When yttrium nickel ruthenium boride (YNi2RuB) (space group P4/mmm, no. 123) is calculated with r2SCAN, the imaginary part of the interband dielectric function at 3 eV is 14 and the imaginary part of the interband dielectric function at 5 eV is 8.2.

When the Y-Ga compound Y3Ga8 (space group C2/m, no. 12) is calculated with r2SCAN, the imaginary part of the interband dielectric function at 0.5 eV is 22, the imaginary part of the interband dielectric function at 0.75 eV is 25, the imaginary part of the interband dielectric function at 1 eV is 27, the imaginary part of the interband dielectric function at 1.25 eV is 27, the imaginary part of the interband dielectric function at 1.5 eV is 27 and the imaginary part of the interband dielectric function at 2 eV is 26.

We ran r2SCAN on Ti4CNS2 (space group P-3m1, no. 164) and found that its imaginary part of the interband dielectric function at 0.5 eV is 31, its imaginary part of the interband dielectric function at 0.75 eV is 38, its imaginary part of the interband dielectric function at 1 eV is 35, its imaginary part of the interband dielectric function at 1.25 eV is 28, its imaginary part of the interband dielectric function at 1.5 eV is 22 and its imaginary part of the interband dielectric function at 2 eV is 15.

When the V-Mo-Ru compound V3Mo2Ru (space group P4/mmm, no. 123) is calculated with r2SCAN, the imaginary part of the interband dielectric function at 0.5 eV is 56, the imaginary part of the interband dielectric function at 0.75 eV is 53, the imaginary part of the interband dielectric function at 1 eV is 52, the imaginary part of the interband dielectric function at 1.25 eV is 41, the imaginary part of the interband dielectric function at 1.5 eV is 35 and the imaginary part of the interband dielectric function at 2 eV is 36.

We ran r2SCAN on zirconium zinc gallium nitride (Zr4ZnGaN2) (space group P-6m2, no. 187) and found that its imaginary part of the interband dielectric function at 3 eV is 13 and its imaginary part of the interband dielectric function at 5 eV is 6.4.

We ran r2SCAN on the Ta-Tc compound Ta8Tc (space group I4/mmm, no. 139) and found that its imaginary part of the interband dielectric function at 0.5 eV is 110, its imaginary part of the interband dielectric function at 0.75 eV is 45, its imaginary part of the interband dielectric function at 1 eV is 21, its imaginary part of the interband dielectric function at 1.25 eV is 13, its imaginary part of the interband dielectric function at 1.5 eV is 12 and its imaginary part of the interband dielectric function at 2 eV is 16.

We ran r2SCAN on barium palladium tin antimonide (Ba2Pd4SnSb3) (space group P-4m2, no. 115) and found that its imaginary part of the interband dielectric function at 3 eV is 7.2 and its imaginary part of the interband dielectric function at 5 eV is 7.1.

When lanthanum titanium antimonide (La3TiSb5) (space group P63/mcm, no. 193) is calculated with r2SCAN+rVV10, the imaginary part of the interband dielectric function at 0.5 eV is 28, the imaginary part of the interband dielectric function at 0.75 eV is 25, the imaginary part of the interband dielectric function at 1 eV is 17, the imaginary part of the interband dielectric function at 1.25 eV is 17, the imaginary part of the interband dielectric function at 1.5 eV is 21 and the imaginary part of the interband dielectric function at 2 eV is 18.